Simulation summary

Calculations on Cu₂Al₂Se₃S in Pm with DFT-r2SCAN yield an ε_∞ (isotropic average) of 4.636 and a polarization-averaged long-wavelength refractive index of 2.153.
With DFT-r2SCAN, we obtain for Heusler VFe₂Ga an atomic volume of 11.5 Å³/atom.